First-principles data

TaGaOCl4 in C2, two-dimensional (2D) nanosheet, 2-layer
functional: PBEsol
E<sub>vac</sub> − E<sub>VBM</sub>: 7.00 eV

Ti<sub>2</sub>Si in I4/mcm, (100) surface, t<sub>film</sub> = 12.2 Å
functional: HSE12s
average DOS within approximately ±0.2 eV of the Fermi level: 0.529 states/eV per atom

La<sub>3</sub>Pd<sub>2</sub>Si<sub>2</sub>N<sub>3</sub> in I4/mmm, (100) surface, t<sub>film</sub> = 3.9 Å
functional: PET-OMAD-S (machine-learned potential)
surface energy σ: 0.94 J m⁻²

ScBi<sub>2</sub>AlO<sub>6</sub> in P2<sub>1</sub>/c, (010) surface, t<sub>film</sub> = 8.4 Å
functional: HISS
theoretical band gap: 3.58 eV

Sc<sub>5</sub>S<sub>2</sub> in C2/c, (001) surface, t<sub>film</sub> = 12.4 Å
functional: PBEsol
surface energy σ: 1.36 J m⁻²

ScPd<sub>14</sub>Au in P4/mmm, neutral Pd vacancy (V<sub>Pd</sub>) (site 2 of 5), periodic cell with 32 atoms
functional: HSE06
average DOS within approximately ±0.4 eV of the Fermi level: 0.888 states/eV per atom

W5Ag3 in Immm, (100) surface, 5.0 Å film
functional: EAM (force field)
remark: doubtful: the cell's symmetry or starting geometry may have kept it from a lower structure
surface energy σ: 2.12 J m⁻²

InSbO<sub>3</sub> in R-3, sheet, 3L
functional: HSEsol
E<sub>vac</sub> − E<sub>VBM</sub>: 6.22 eV